| Compound | System | Functional | Remark | Harmonic vibrational frequency [1/cm] | Harmonic frequency with H replaced by D [1/cm] |
|---|---|---|---|---|---|
| α-cristobalite SiO2(101) with 4.9 single silanols per nm² | band of the rock of CH2 bonded to C and Mo (mixed with the rock of CH3 bonded to C; one mode per cell) at the reacting site after the step O-MoCl4* + BEt3 → O-MoEtCl3* + BEt2Cl (earlier: MoCl5 binds at O-H and loses Cl as HCl), 1.6 nm² cell | r²SCAN+rVV10 | such values missed their lab check in r2SCAN+rVV10; the product may have lower forms | 773 | 568 |